the reaction Ru(C2H4)Cl(CO)3* → RuCl(CO)3* + C2H4* on Ru(0001); RPBE//rev-vdW-DF2 (remark: this method puts whole depositions too far uphill; a ligand is bound by another atom than usual); Δ$_{r}$E for separately adsorbed species -0.38 eV